optB88-vdW gives Ca8Zn3CdSi4 in Pm-3m (remark: doubtful: it includes the strain energy of another functional's geometry) a Ca2ZnSi–Ca2CdSi mixing energy (Fm-3m endmembers as reference) of 0.265 meV/atom. rev-vdW-DF2 predicts that a (001) thin film of Sc3Zr2Co2 (about 15 Å thick (on the ordered crystal's own axes), with Lu for the outermost Sc) has an electron work function of 2.63 eV.